Simulation summary

crystal & space group & system & method & remark & result \\
\hline
α-cristobalite SiO2(101) slab with single (Q3) silanols at a coverage of 4.9 nm⁻² & - & N atom (in C8H23HfN4; bonded to N, 2 C and Hf) of the adsorbed product of the step O-Hf(NEtMe)3* + Me2NNH2 → O-Hf(NEtMe)2(NHNMe2)* + HNEtMe (earlier: Hf(NEtMe)4 binds at O-H and loses NEtMe as HNEtMe), coverage 0.61 per nm² & r2SCAN+rVV10 & the product may have lower forms & N–N bond length 1.46 Å; d_min(N–C) 1.46 Å; N-C bond length (max) 1.47 Å; N-Hf bond distance 2.35 Å; vertical offset Δz from the highest non-H atom of the pre-adsorption surface 2.4 Å \\
gallium(III) nitride & - & aluminum incorporated on the gallium sublattice paired with a nitrogen self-interstitial, charge -1, C1 symmetry & HSE06 at r2SCAN's lattice & - & nitrogen–nitrogen bond distance in the defect centre 1.470 Å; average distance between the defect Al atom and 4 neighboring N atoms 1.906 Å \\
0.5 ML O(3-fold hollow)/Mo(110)-(2×1) & - & N atom (bonded to N and C, and to 2 Mo of the surface) of intact adsorbed benzotriazole, coverage 0.89 per nm² & r2SCAN+rVV10 & - & N–N bond length 1.36 Å; N-C bond distance 1.39 Å; closest N–Mo contact distance to the surface 2.23 Å; distance from N to the farthest surface Mo atom bonded to it 2.30 Å; vertical offset Δz from the highest non-H atom of the pre-adsorption surface 0.7 Å \\
4H-SiC & P63mc & N on C's site next to interstitial N, 4H polytype, charge 0, Cs symmetry & PBEsol at r2SCAN's lattice & - & nitrogen–nitrogen bond distance in the defect centre 1.400 Å \\
monoclinic HfO2 & P21/c & N on O's site next to N on O's site, charge +1, at a 3-fold site of O, C1 symmetry & r2SCAN & - & nitrogen–nitrogen bond distance in the defect centre 1.370 Å; total magnetic moment (spin contribution) 1 μB \\
(2×2)-O_hcp/Ru(0001) at θ_O = 0.25 & - & N atom (in N2; bonded to N) of reacted N2O (split into N2 (on Ru) and O (on Ru)), coverage 0.99 per nm² & r2SCAN+rVV10 & other products may be lower & N–N bond length 1.11 Å; vertical offset Δz from the highest non-H atom of the pre-adsorption surface 1.9 Å \\
unpassivated silicon (100) in the p(2×2) tilted-dimer structure & - & N atom (in N2, which has no bond to the surface; bonded to N; one of 2 alike) of reacted N2O (split into N2 (with no bond to the surface) and O (on Si)), coverage 0.85 per nm² & r2SCAN+rVV10 & other products may be lower & N–N bond length 1.09 Å; vertical offset Δz from the highest non-H atom of the pre-adsorption surface 2.4 Å \\
indium gallium zinc oxide & P2/m, monoclinic & nitrogen incorporated on the oxygen sublattice paired with nitrogen incorporated on the oxygen sublattice, Ga and Zn ordered in rows, charge +1, Ci but nearly C2h symmetry & r2SCAN & the defect has a further local mode, which wasn't calculated & nitrogen–nitrogen bond distance in the defect centre 1.416 Å; total magnetic moment (spin contribution) 1 μB \\
clean Cu(111) & - & N atom (in N2; bonded to N) of reacted N2O (split into N2 (on Cu) and O (on Cu)), coverage 1.14 per nm² & r2SCAN+rVV10 & other products may be lower & N–N bond length 1.10 Å; vertical offset Δz from the highest non-H atom of the pre-adsorption surface 3.2 Å \\
a-Si3N4 with 4.3 NH2/nm² and 4.3 NH/nm² & - & N atom (bonded to N of the surface) of reacted NF3 (split into N2 (with N from the slab, with no bond to the surface), 2 × F (on Si) and HF (with H from the slab, with no bond to the surface)), coverage 0.86 per nm² & r2SCAN+rVV10 & one small patch, and a learned potential made the glass; the surface is metastable, as it has a lower form; other products may be lower & adsorbate–surface N–N bond length 1.09 Å; vertical offset Δz from the highest non-H atom of the pre-adsorption surface 0.8 Å \\
alpha-Al2O3 & R-3c & N on O's site next to N on O's site, charge +2, C1 symmetry & PBEsol at r2SCAN's lattice & - & nitrogen–nitrogen bond distance in the defect centre 1.297 Å \\
cubic boron nitride & - & nitrogen self-interstitial, charge -1, D2d symmetry & HSE06 at r2SCAN's lattice & - & nitrogen–nitrogen bond distance in the defect centre 1.306 Å \\
beta-Ga2O3 & C2/m & N on O's site next to N on O's site, charge 0, at a 3-fold site of O, C2h symmetry & PBEsol at r2SCAN's lattice & - & nitrogen–nitrogen bond distance in the defect centre 1.520 Å \\
clean TiN(100) surface & - & N atom (bonded to N and C, and to Ti of the surface) of intact adsorbed benzotriazole, coverage 0.86 per nm² & r2SCAN+rVV10 & - & N–N bond length 1.34 Å; N-C bond distance 1.36 Å; N–Ti bond length to the surface 2.21 Å; vertical offset Δz from the highest non-H atom of the pre-adsorption surface 2.0 Å \\
hafnium zirconate & Pc, monoclinic & nitrogen incorporated on the oxygen sublattice paired with nitrogen incorporated on the oxygen sublattice, polar orthorhombic phase, Hf and Zr in alternate (001) planes, charge +4, at a 4-fold site of O, C1 symmetry & PBEsol at r2SCAN's lattice & - & nitrogen–nitrogen bond distance in the defect centre 1.133 Å \\
monoclinic ZrO2 & P21/c & N on O's site next to N on O's site, charge +3, at a 3-fold site of O, C1 symmetry & PBEsol at r2SCAN's lattice & - & nitrogen–nitrogen bond distance in the defect centre 1.181 Å \\